Calculated properties

| formula | space group | case | method | Al Bader charge q (ground state) [e] | defect-induced change in the Bader charge on aluminum [e] |
|---|---|---|---|---|---|
| α-Al2O3 | R-3c | interstitial H next to interstitial O, charge -1, atom: Al with 7 O at 1.87 to 2.26 Å, 1.9 Å from the defect | r2SCAN meta-GGA | 2.51 | 0.00 |